Simulation summary

cubic Sc2O3 in Ia-3, F on O's site next to interstitial H, charge 0, C1 symmetry, local vibrational mode: the 3rd highest of 3 by DFT (r2SCAN) -> harmonic frequency 933 cm⁻¹, harmonic vibrational frequency (80-site supercell, single k-point) 917 cm⁻¹
O vacancy near the HfO2/Ga-terminated GaAs(001) interface, 5.7 Å into the amorphous HfO2 from interface 2, the lower cation-terminated (001) face of GaAs against HfO2, at a site bonded to 3 Hf by hybrid DFT (HSE06) (remark: one site in one model; this method missed its lab check) -> Fermi contact coupling of 177Hf at the atom carrying the most spin, charge state +1 238.9 MHz
oxygen vacancy with incorporated nitrogen near the interface between amorphous HfO2 and the amorphous InGa3Zn2O8 beneath it, 2.5 Å into the amorphous InGa3Zn2O8 from interface 1 by hybrid DFT (HSE06) (remark: one site in one model; includes a wider rearrangement of the stack; its depth differs with its charge; this method missed its lab check) -> Fermi level above the amorphous InGa3Zn2O8 VBM at which charge states +5 and +4 have equal formation energy 1.00 eV
heavily Mn-doped 4H-SiC (P6_3mc) with 6.25% substitution on the Si sublattice (3.0×10²¹ cm⁻³), periodic array of neutral dopants, site beside 4 C (quasi-cubic), at the undoped r2SCAN lattice, site symmetry 3m, no spin-orbit coupling by TASK on r²SCAN geometries (remark: not checked against measurements; another form is close in energy, and other methods may prefer it) -> mean energy of the lowest Mn d resonance in the minority spin channel of the conduction band relative to the VBM 3.61 eV, bottom of the lowest-lying minority-spin manganese d band in the conduction band above the valence-band edge 2.96 eV, top of the lowest spin-minority Mn d-derived band in the CB, measured from the VBM 4.14 eV, filling of the lowest minority-spin Mn d level in the conduction band 0.0 %, fraction on Mn of the lowest Mn d level in the minority-spin conduction band 76 %
reaction Al(N(CH3)2)* → Al* + N(CH3)2* on Al/Cu-terminated η2-CuAl(001) (axes b < c < a) by harmonic transition-state theory on RPBE//rev-vdW-DF2 -> log10 of the forward rate coefficient in s⁻¹ at 200 °C 5.8, log10 of the forward rate coefficient in s⁻¹ at 300 °C 7.3, log10 of the forward rate coefficient in s⁻¹ at 400 °C 8.3, log10(k_rev/s⁻¹) at 300 °C, per site at unit coverages 8.4
α-Al2O3 in R-3c, Se dopant on an O site (Se_O), charge +1, spin 1/2, about C2 symmetry, nucleus: Al with 5 O at 1.75 to 2.11 Å and 1 Se at 2.18 Å, 2.18 Å from the atom with the most spin, mean of 2 alike by r²SCAN on HSE06 geometries (remark: this charge is never the stable one) -> ²⁷Al nuclear quadrupole coupling constant (NQCC) -12.7 MHz, site spin magnetisation (Voronoi-cell integration) -0.004 electrons
clean (-111)-oriented monoclinic ZrO2 surface, surface Zr atom (bonded to 7 O, and to F of the adsorbate; 1.4 Å below the adsorbate-free surface's top heavy atom) beside reacted CF2 (split into CF (on O and Zr) and F (on Zr)), coverage 0.75 per nm² by PBEsol ΔSCF on r²SCAN+rVV10 geometries (remark: its lab check passed, but had no case like this; other products may be lower; less sure for a transition metal in a compound) -> ΔBE(Zr 3d5/2) vs. the substrate peak -0.20 eV
c-Si, Au at a substitutional site complexed with the C interstitial (Au_Si–C_i), net spin 1 μB at charge 0 and 0 μB at charge -1 by HSE06 + one-dimensional multiphonon theory (remark: the spin is unsure; the same atoms are lower as another defect; may be a broken-symmetry spin state; from an extrapolated curve; other routes probably dominate; such values missed their lab check badly, and real capture can be far faster) -> direct nonradiative multiphonon electron capture cross section at T = 300 K, initial charge state 0 1.7e-22 cm², direct nonradiative multiphonon electron capture cross section at T = 450 K, initial charge state 0 4.8e-21 cm², electron capture coefficient C_n at 300 K by direct multiphonon capture, initial charge state 0 3.6e-15 cm³/s, thermal activation energy of σ_n near 300 K, electron capture at q = 0 0.21 eV
N2H4 adsorbed on OH/H2O-terminated GaN(0001), 3 OH and 1 H2O per 4 top Ga atoms, coverage 0.95 per nm², reacted: N2H5 (with H from the surface, unbound) by rev-vdW-DF2//r²SCAN+rVV10 (remark: not checked against measurements; the slab has an unscreened polarization field; the surface is metastable, as it has a lower form; other products may be lower) -> energy of reactive adsorption from the gas phase, negative for exothermic adsorption -1.00 eV
SiH3CH3 on Si-terminated NiSi2(111) with 5.2 preadsorbed CH2CHCH2 per nm², 1.15 nm² cell by r²SCAN+rVV10//rev-vdW-DF2 (remark: the same calculation in rev-vdW-DF2 missed its lab check on clean surfaces; the surface itself rearranges; the layer has a lower arrangement that the search missed; the search may have missed a lower arrangement of the layer) -> surface binding energy of the adsorbate, E_b (negative if bound) -0.29 eV, adsorption energy penalty vs. the clean surface (positive = weaker binding) -0.02 eV
ordered Hf0.5Zr0.5O2 in Pc, F dopant on an O site complexed with a Sc dopant on a Hf site (F_O–Sc_Hf), polar orthorhombic phase, Hf and Zr in alternate (001) planes, charge +1, spin 1/2, on the O site with 2 Hf and 1 Zr at a mean 2.11 Å, about C1 symmetry, nucleus: Hf with 7 O at 2.02 to 2.26 Å, 3.18 Å from the atom with the most spin by hybrid DFT (HSE06) (remark: a lower, rearranged state exists; the isotropic part lacks core polarization) -> principal component of A(¹⁷⁷Hf) with the smallest absolute value -1.53 MHz, intermediate-magnitude principal value of the ¹⁷⁷Hf hyperfine tensor -2.12 MHz, principal component of A(¹⁷⁷Hf) with the largest absolute value -2.16 MHz
a-In–Ga–Zn–O with cation ratio In:Ga:Zn = 10:1:1, In atom (bonded to 5 O; 3.19 Å from the defect) at an O vacancy holding one H (charge +1; as H on metal; the missing O was bonded to 2 In and 1 Ga; nearest metals In at 1.8 Å, In at 2.2 Å, Ga at 2.8 Å, In at 3.2 Å and In at 3.6 Å) by DFT (r2SCAN) (remark: not checked against measurements; a learned potential made the glass; without the cell's charged background, about 0.2 eV higher per unit of positive charge; with the core hole its sign may differ) -> ΔE_B(In 1s, initial state) with respect to the pristine-film In average 0.21 eV, initial-state indium 1s core-electron binding energy minus that of the same atom without the defect -0.03 eV
amorphous Al2O3 film on amorphous In3GaZn2O8, O atom (bonded to 1 Al at 1.77 Å and 2 In at 2.07 to 2.15 Å; 2.5 Å from the defect's centre; 2.0 Å into the amorphous In3GaZn2O8 from the interface) at an O vacancy with added S (charge +4; 1.3 Å into the amorphous In3GaZn2O8 from the interface) in a stack by r²SCAN ΔSCF on HSE06 geometries (remark: atoms' shifts narrowly missed their lab check; one small model of the interface; includes a wider rearrangement of the stack; atoms move off their sites; the passivant doesn't stay bonded at the defect) -> O 1s core-electron binding energy shift (ΔCEBE), zeroed at the interior average of the amorphous In3GaZn2O8 film without the defect 1.19 eV
SiO2(101) (α-cristobalite, 4.9 single silanols/nm²), band of the Sn-O stretch of OH bonded to Sn (one mode per cell) at the reacting site after the step Sn-O-H* + HfCl4 → Sn-O-HfCl3* + HCl (earlier: SnCl4 binds at O-H and loses Cl as HCl, then H2O replaces the grafted group's Cl with OH, releasing HCl (three times)), 1.6 nm² cell by r²SCAN+rVV10 (remark: such values missed their lab check in r2SCAN+rVV10; the product may have lower forms) -> harmonic vibrational frequency 594 cm⁻¹
[Ga(C6H12NO4)(H2O)2]²⁺ dissolved in water, octahedral, singlet, ligand bound by 2 alcohol OH, 1 amine N and 1 carboxyl O, protonated at coordinated alcohol O ×2; ligand, in any protonation state: bicinate by B3LYP-D4/C-PCM with 12 explicit outer waters -> mean Ga–O_carboxyl distance 1.966 Å, mean Ga–OH(alcohol) bond length 2.027 Å, average Ga–N(amine) bond length 2.115 Å, average Ga–OH₂ bond length 1.961 Å, number of hydrogen bonds donated to outer-sphere water molecules 6, count of accepted hydrogen bonds from outer-sphere water 2
β-Si3N4(0001) with NH2 and NH coverages of 6.0 and 6.0 nm⁻², band of the symmetric N-H stretch of weakly hydrogen-bonded NH2 bonded to Si (3 modes per cell) at the reacting site before the step N-H* + Mo(NtBu)2(NMe2)2 → N-Mo(NtBu)2(NMe2)* + HNMe2, 1.5 nm² cell by rev-vdW-DF2 -> average length of the bonds undergoing the stretching vibration 1.021 Å
interstitial H in amorphous In2O3 (in cells of 150 atoms), 150-atom sample no. 1, Fermi level at the conduction band minimum, against ½H2 by DD-PBE0 (remark: a learned potential made the glass; not checked against measurements) -> ΔE_f of the most stable configuration among the sites, q = +1 -1.50 eV, formation energy at the most stable site in charge state -1 (hydride only at charge -1) 1.01 eV
amorphous In-Ga-Zn oxide (In:Ga:Zn = 1:3:2), Ga atom (with a share of the trapped electrons; neighbours O at 1.86, 1.87 and 1.92 Å; nearest metal Zn at 2.62 Å; 1.54 Å from the defect) at an O vacancy (charge 0; the missing O was bonded to 2 Ga and 1 Zn; nearest metals Ga at 1.5 Å, Ga at 1.5 Å, Zn at 2.0 Å, Ga at 2.9 Å and Zn at 3.5 Å) by DFT (r2SCAN) (remark: a learned potential made the glass) -> gain ΔN_s in sphere-integrated s-state occupation, referenced to the same atom in the defect-free system 0.06
CH2CH(O)CCH adsorbed on Ir(100) by optB88-vdW//rev-vdW-DF2 (remark: the same calculation in rev-vdW-DF2 missed its lab check) -> formation energy relative to CH4(g), H2O(g) and H2(g) 3.53 eV
wurtzite GaN in which Ca replaces 18.8% of the cations and 6.25% of the N sites are left vacant for charge compensation, stress-free, one quasi-random Ga39Ca9N45 cell by r²SCAN+rVV10 -> cell volume per cation 24.56 Å³, lattice parameter ratio c/a 1.610, mean wurtzite internal parameter u 0.3891
Langmuir–Hinshelwood step H2* + Cl* → HCl* + H* on Cl-precovered (7.7 Cl per nm²) Al/Co-terminated CoAl(110), 0.91 nm² cell by r²SCAN+rVV10//rev-vdW-DF2 (remark: the same calculation in rev-vdW-DF2 missed its lab check on clean surfaces' barriers; the energy of spin polarization is rev-vdW-DF2's; DFT didn't follow the whole path; the slab's lower magnetic state isn't used) -> reverse activation energy relative to the separately adsorbed products 0.62 eV
clean 2×2-reconstructed AlN(0001) with aluminum adatoms, reaction NH2N(CH3)2(g) → NH2* + N(CH3)2* (dissociative adsorption; NH2 goes to the Al rest atom and N(CH3)2 to the Al adatom) at an adatom and the nearest rest atom (bare Al and bare Al), 1.00 nm² cell by HSE06-D3(BJ)//r²SCAN+rVV10 (remark: r2SCAN+rVV10 missed its lab check on barriers) -> activation energy E_a measured from the adsorbed state 0.72 eV, E_TS relative to the separated reactants -1.15 eV, E_a,rev 3.55 eV
splitting of the silicon–hydrogen bond of Si(SiH3)3–H (a cluster mimicking silicon) by the F⁻ anion in water, 6 further explicit waters, etchant at 1 mol/L, associative path by B3LYP-D4/C-PCM (remark: this method missed its lab check) -> Gibbs free energy increase at 25 °C between the two points that define the ωB97M-V barrier 124.9 kJ mol⁻¹
β-Ga2O3 in C2/m, Ca dopant on a Ga site complexed with a Cl dopant on an O site (Ca_Ga–Cl_O), charge +2, spin 1, on the Ga site with 4 O at a mean 1.84 Å and the O site with 3 Ga at a mean 1.91 Å, about C1 symmetry, nucleus: Ga with 6 O at 1.90 to 2.20 Å, 2.0 Å from the atom with the most spin by hybrid DFT (HSE06) (remark: the isotropic part lacks core polarization) -> isotropic hyperfine parameter a(⁶⁹Ga) -25.5 MHz, Ga-69 dipolar hyperfine constant A_dip (A∥ = A_iso + 2A_dip) -0.34 MHz